PBE predicts that a neutral vacant Al site (site 4 of 5) in Al5GaN6 (Cm) (36-site supercell, all Δμ = 0 relative to the elemental phases) has a defect formation energy of 9.01 eV.
PBE gives a neutral C vacancy in α-Ta2C (P-3m1) (27-atom cell, C-rich) (remark: doubtful: it includes the strain energy of another functional's geometry) a defect formation energy of 3.11 eV.
PET-OMat-S (machine-learned potential) gives a neutral P antisite on the As site in Fe2CaPAs (I4mm) (25-site supercell, all Δμ = 0 relative to the elemental phases) a defect formation energy of -0.80 eV.
PET-OMat-S (machine-learned potential) predicts that a neutral Ti vacancy (site 1 of 3) in Ti8Si7Ge (C2/m) (32-atom cell, from the pure elements) has a defect formation energy of 1.62 eV.
SevenNet-l3i5 (machine-learned potential) gives a neutral interstitial H atom in ordered Sn0.5Ge0.5O2 (Cmmm) (24-site supercell, all Δμ = 0 relative to the elemental phases) a defect formation energy of 0.53 eV.
PBE gives a neutral vacant C site in NbC (F-43m) (in the niobium-rich limit, using a cell of 32 atoms) a defect formation energy of 1.46 eV.
PET-OMat-S (machine-learned potential) gives a neutral vacant Ta site (site 2 of 2) in MnTa4S8 (P6_3/mmc) (26-site supercell, all Δμ = 0 relative to the elemental phases) a defect formation energy of 4.87 eV.
r2SCAN predicts that a neutral O vacancy in MgZnO2 (P-4m2) (32-atom cell, from the pure elements) has a defect formation energy of 5.18 eV.